HSE06 run on a-SiO2, silicon-site nickel (remark: this method failed its lab check; a learned potential made the glass; HSE06 spreads holes too much in silica) finished: standard deviation over sites of the transition level above valence band (+1/0) = 0.41 eV